DFT results

With r²SCAN, we obtain for yttrium cobalt silicide (Y2Co3Si5) (#72) an avg. Bader vol. (Y) of 13.9 Å3, an avg. Bader vol. (Co) of 14.3 Å3 and an avg. Bader vol. (Si) of 15.2 Å3.

With r²SCAN, we obtain for Mn(dca)2 (#58) an avg. Bader vol. (Mn) of 10.1 Å3, an avg. Bader vol. (C) of 7.8 Å3 and an avg. Bader vol. (N) of 19.6 Å3.

With r²SCAN, we obtain for CsKBiF6 (P-31c) an avg. Bader vol. (Cs) of 38.2 Å3, an avg. Bader vol. (K) of 20.2 Å3, an avg. Bader vol. (Bi) of 14.9 Å3 and an avg. Bader vol. (F) of 18.7 Å3.

Calculations on scandium ruthenium silicide (ScRu2Si) (#225) with r²SCAN yield an avg. Bader vol. (Sc) of 8.8 Å3, an avg. Bader vol. (Ru) of 17.2 Å3 and an avg. Bader vol. (Si) of 12.9 Å3.

Calculations on the Pd-Ag-Au compound Pd2Ag8Au (#12) with r²SCAN yield an avg. Bader vol. (Pd) of 17.1 Å3, an avg. Bader vol. (Ag) of 16.4 Å3 and an avg. Bader vol. (Au) of 19.7 Å3.

Calculations on cobalt chromium protactinium oxide (CoCrPaO6) (#2) with r2SCAN+U yield an avg. Bader vol. (Co) of 9.4 Å3, an avg. Bader vol. (Cr) of 6.9 Å3, an avg. Bader vol. (Pa) of 15.4 Å3 and an avg. Bader vol. (O) of 13.1 Å3.

Calculations on CdTh(AsO4)2 (#119) with r²SCAN yield an avg. Bader vol. (Cd) of 13.7 Å3, an avg. Bader vol. (Th) of 16.8 Å3, an avg. Bader vol. (As) of 7.7 Å3 and an avg. Bader vol. (O) of 15.0 Å3.

Calculations on hafnium iron germanide (HfFe6Ge6) (#71) with r²SCAN yield an avg. Bader vol. (Hf) of 13.9 Å3, an avg. Bader vol. (Fe) of 11.3 Å3 and an avg. Bader vol. (Ge) of 16.3 Å3.

With r²SCAN, we obtain for Ba2CuWO6 (I4/mmm) an avg. Bader vol. (Ba) of 21.3 Å3, an avg. Bader vol. (Cu) of 9.3 Å3, an avg. Bader vol. (W) of 8.5 Å3 and an avg. Bader vol. (O) of 12.4 Å3.

With r²SCAN, we obtain for the Mo-Ni-Pt compound MoNi2Pt9 (#123) an avg. Bader vol. (Mo) of 11.9 Å3, an avg. Bader vol. (Ni) of 10.2 Å3 and an avg. Bader vol. (Pt) of 16.0 Å3.

With r²SCAN, we obtain for diindium trisulfide (#11) an avg. Bader vol. (In) of 17.5 Å3 and an avg. Bader vol. (S) of 30.7 Å3.

Calculations on VMnRh2 (P4/mmm) with r²SCAN yield an avg. Bader vol. (V) of 9.8 Å3, an avg. Bader vol. (Mn) of 10.7 Å3 and an avg. Bader vol. (Rh) of 17.0 Å3.